Bi2MnS4 (space group Fd-3m); r2SCAN+rVV10; electron density-of-states effective mass 0.52 m_e; NC (300 K) 9.4e+18 cm^-3; CB1–CB2 separation within the CBM spin channel 0.41 eV; effective hole mass 2.6 m_e; hole density-of-states effective mass 11 m_e; effective density of states in the valence band at room temperature 9.4e+20 cm^-3
CrNbO₄ (space group C2/m); r2SCAN+U; electron density-of-states effective mass 5.6 m_e; NC (300 K) 3.3e+20 cm^-3; CB1–CB2 separation within the CBM spin channel 0.01 eV; effective hole mass 3.8 m_e; hole density-of-states effective mass 4.0 m_e; effective density of states in the valence band at room temperature 2e+20 cm^-3
AcSnRuO₆ (space group P3̄1c); r²SCAN; electron density-of-states effective mass 5.8 m_e; NC (300 K) 3.5e+20 cm^-3; CB1–CB2 separation within the CBM spin channel 0.00 eV; effective hole mass 3.4 m_e; hole density-of-states effective mass 4.0 m_e; effective density of states in the valence band at room temperature 2e+20 cm^-3
Li₂AgScI₆ (space group R3); r2SCAN+rVV10; electron density-of-states effective mass 11 m_e; NC (300 K) 9.4e+20 cm^-3; splitting between the lowest and second-lowest conduction bands 0.04 eV; effective hole mass 2.9 m_e; hole density-of-states effective mass 11 m_e; effective density of states in the valence band at room temperature 8.6e+20 cm^-3
skutterudite Co2Ge3S3 (space group R-3); r²SCAN; electron density-of-states effective mass 5.0 m_e; NC (300 K) 2.8e+20 cm^-3; splitting between the lowest and second-lowest conduction bands 0.02 eV; effective hole mass 0.30 m_e; hole density-of-states effective mass 0.28 m_e; effective density of states in the valence band at room temperature 3.8e+18 cm^-3
Sr2La2CoFeO8 (space group Pm); r2SCAN+U; electron density-of-states effective mass 4.8 m_e; NC (300 K) 2.7e+20 cm^-3; CB1–CB2 separation within the CBM spin channel 1.07 eV; effective hole mass 3.2 m_e; hole density-of-states effective mass 3.5 m_e; effective density of states in the valence band at room temperature 1.6e+20 cm^-3
BaAg₂GaF₈ (space group P1̄); r²SCAN; electron density-of-states effective mass 12 m_e; NC (300 K) 1e+21 cm^-3; CB1–CB2 separation within the CBM spin channel 2.86 eV; effective hole mass 13 m_e; hole density-of-states effective mass 9.0 m_e; effective density of states in the valence band at room temperature 6.8e+20 cm^-3
In₆SnTe₁₀ (space group C2); r2SCAN+rVV10; electron density-of-states effective mass 1.3 m_e; NC (300 K) 3.6e+19 cm^-3; splitting between the lowest and second-lowest conduction bands 0.12 eV; effective hole mass 1.3 m_e; hole density-of-states effective mass 1.6 m_e; effective density of states in the valence band at room temperature 5.3e+19 cm^-3